Computed values

orthorhombic Al$_{4}$PAs$_{2}$Sb (space group Pmm2), neutral Sb vacancy, 32-atom cell
functional: r²SCAN
avg. 1NN radial relaxation around the defect (+ outward, − inward): -0.245 Å
maximum change in position of a host atom: 0.629 Å

monoclinic La$_{2}$Ti$_{2}$SiO$_{9}$ (space group C2/m), neutral La vacancy (7-fold site), 28-atom cell
functional: GGA-PBEsol
net spin magnetic moment per cell: 2.999 μ_B
largest on-site spin moment: 0.620 μ_B

Cd3SSe2 (space group P-3m1)
functional: r²SCAN
lattice parameter a: 3.970 Å
unit cell dimension c: 9.726 Å

α-Ge$_{3}$N$_{4}$, neutral Ge vacancy (site 2 of 2), 28-atom cell
functional: GGA-PBEsol
remark: doubtful
largest on-site spin moment: 0.660 μ_B

hexagonal SbVS$_{4}$ (space group P$\bar{6}$m2), Ti atom occupying a vanadium lattice site, 1 in 4
functional: PBE+D3(BJ)
density of states N(E) averaged over approximately E$_{F}$ ± 0.4 eV: 0.475 states/eV per atom
spin polarization near E$_{F}$: 0.72 %
net spin magnetic moment per cell: 3.429 μ_B
largest on-site spin moment: 0.978 μ_B

trigonal ZnAl$_{2}$ (10$\bar{1}$0) (space group P$\bar{3}$m1), 7.3 Å film
functional: PW91
remark: doubtful: it includes the strain energy of another functional's geometry
γ$_{surf}$: 0.78 J/m^2

stishovite (SiO$_{2}$) (space group P4$_{2}$/mnm), (1 0 0) face, 8.5 Å film
functional: r2SCAN+D3(BJ)
EA: 3.78 eV
lab value: SiO2 (amorphous): electron affinity 0.9 eV (300 K, approximate)

CdO (space group Fm-3m), neutral Cd vacancy, 32-atom cell
functional: r²SCAN
remark: doubtful
density of states N(E) averaged over approximately E$_{F}$ ± 0.4 eV: 0.326 states/eV per atom

cubic SrTiO3 (space group Pm-3m), neutral O interstitial, 40-atom cell
functional: GGA-PBE
net spin magnetic moment per cell: 2 μ_B
largest on-site spin moment: 1.088 μ_B

β-H$_{2}$NiO$_{2}$
functional: LDA+U
calculated VBM–CBM gap: 2.79 eV
lab value: optical gap 3.7 eV (approximate, p-type, discharged electrode material, optical absorption)

LiAl$_{3}$, (100) slab, about 10 Å thick, with Mg for the outermost Al
functional: PW91
calculated VBM–CBM gap: 0.00 eV

rhombohedral MgSnSTe (11$\bar{2}$0) (space group R3m), 6.1 Å film
functional: r²SCAN
ionization energy: 5.00 eV

LaCo2GeSi (space group I4mm), (100) surface, 8.0 Å film
functional: GGA-PBE
γ$_{surf}$: 1.42 J/m^2

rhombohedral Y$_{2}$AlGaO$_{6}$ (space group R$\bar{3}$)
functional: GGA-PBEsol
atomic volume: 10.5 Å3/atom

wurtzite MgO (11$\bar{2}$0) (space group P6$_{3}$mc), 9.9 Å film
functional: GGA-PBEsol
γ$_{surf}$: 1.47 J/m^2
lab value: MgO (Fm-3m): mean surface energy 1 J/m² (298 K, in vacuum or inert gas)

monoclinic HfGeO$_{4}$ (space group C2/c), vanadium atom occupying a Hf lattice site, 1 in 4
functional: GGA-PBE
remark: doubtful
net spin magnetic moment per cell: 1 μ_B

CuPt-ordered GaP$_{0.5}$As$_{0.5}$, neutral Ga vacancy (next to 3 As and 1 P), 28-atom cell, from the pure elements
functional: PET-OMat-S+D3(BJ) (machine-learned potential)
defect formation enthalpy ΔH$_{f}$: 3.15 eV

beta-CuCl (11$\bar{2}$0), 3.7 Å film
functional: GGA-PBEsol
EA: 3.22 eV

rhombohedral MgCdSTe (11$\bar{2}$0) (space group R3m), 6.5 Å film
functional: RPBE+D3
ionization energy: 5.63 eV

trigonal ordered AlSe$_{0.75}$S$_{0.25}$ (space group P3m1), Ge atom occupying an Al lattice site (site 3 of 4), 1 in 16
functional: PET-OMat-S+D3(BJ) (machine-learned potential)
ΔE$_{sub}$: 1.17 eV

monoclinic W$_{3}$MoSe$_{4}$Te$_{4}$ (space group Pm), neutral W on the Te site (site 4 of 4), 24-atom cell, from the pure elements
functional: MACE-MPA-0 (machine-learned potential)
remark: doubtful: it includes the strain energy of another functional's geometry
defect formation enthalpy ΔH$_{f}$: 3.68 eV

orthorhombic ordered Zr$_{0.5}$Ti$_{0.5}$Si$_{2}$ (0 1 0) (space group Amm2), 3.6 Å film
functional: GGA-PBEsol
vacuum work function: 4.40 eV

CoP, (001) slab, about 11 Å thick, with B for the outermost P
functional: GGA-PBEsol
density of states N(E) averaged over approximately E$_{F}$ ± 0.2 eV: 0.534 states/eV per atom

hexagonal W$_{3}$ZrS$_{8}$ (space group P$\bar{6}$m2), Bi atom occupying a S lattice site (site 1 of 4), 1 in 24
functional: optB88-vdW
density of states N(E) averaged over approximately E$_{F}$ ± 0.4 eV: 0.270 states/eV per atom